Simulation summary

compound	system	functional	remark	segregation energy relative to a substitutional site in bulk TiSi₂ (negative = favorable segregation) [eV]
Ni substituting for Si at the (011) twin boundary in C54 TiSi2	substituting for Si 2.0 Å from the boundary plane, one solute atom per 1.13 nm², with a the shortest axis and c the longest	r²SCAN	not checked against measurements	-0.41